First-principles data

r2SCAN meta-GGA run on tetragonal Cr-Ni-Cu compound CrNi5Cu2 (I4/mmm), Fe atom occupying a Cr lattice site, 1 in every 4 substituted finished: DOS within ~0.4 eV of E_F = 0.870 states/eV per atom, spin polarization ratio near the Fermi energy = -15.13 %, total spin moment per cell = 20.41 Bohr magnetons, largest atomic spin magnetic moment = 3.224 Bohr magnetons
r2SCAN meta-GGA run on full-Heusler HfNi2Sn(1 1 0) surface, thickness t = 6.6 Å finished: theoretical band gap = 0.00 eV; vs expt.: bulk HfNi2Sn (Heusler, Fm-3m): band gap = 0 eV (a metal, no gap)
DFT (PBEsol) run on MnFe2Ni3 (C2/m), (100) surface, 11.1 Å film (remark: doubtful) finished: DOS within ~0.2 eV of E_F = 1.381 states/eV per atom, spin polarization ratio near the Fermi energy = -26.65 %, largest atomic spin magnetic moment = 2.775 Bohr magnetons
MACE-MPA-0 (machine-learned potential) run on triclinic La4AlSbSeS (P-1) finished: heat of formation = -1.34 eV atom⁻¹
HSE06 hybrid DFT run on Cs2Rb2K4PdPt3Te8 (P1) finished: mass density = 5.410 g cm⁻³, avg. NN distance r_NN = 3.045 angstrom, cell length a = 9.043 angstrom, cell length b = 9.065 angstrom, c lattice constant = 9.123 angstrom, mean nearest-neighbour (NN) distance of platinum for a coordination number of 4 = 2.651 angstrom
HSE12s run on W3VS4Se4 (Cm) finished: DOS within ~0.4 eV of E_F = 0.201 states/eV per atom
r2SCAN+rVV10 run on ZrMoHfTaC2N2 (C2/m) (remark: doubtful: it includes the strain energy of another functional's geometry) finished: ΔE_mix vs. C2/m Zr2HfTaC2N2 and C2/m Mo2HfTaC2N2 = -43.12 meV atom⁻¹
r2SCAN meta-GGA run on Cs4K4TeSe3 (I4mm) finished: conduction-band effective mass = 0.29 m0